Computed values

Calculations on Br1 F1 Pb1 (P-6m2) with HSE06 hybrid DFT yield a theoretical least direct gap of 3.64 eV.